Calculated properties

formula; system; functional; shortest Mn-Al distance from the solute [Å]; shortest Mn-Ru distance from the solute [Å]; Bader charge of the Mn solute [e]; Hirshfeld magnetic moment of the Mn solute [μB]; Voronoi volume of the Mn solute [Å³]
Mn substituting for Al at the Σ5 (310)[001] symmetric tilt grain boundary in RuAl with the CsCl structure; most favorable segregation site, 1 solute per 0.84 nm²; r2SCAN; 2.53; 2.55; 0.52; 3.68; 15.5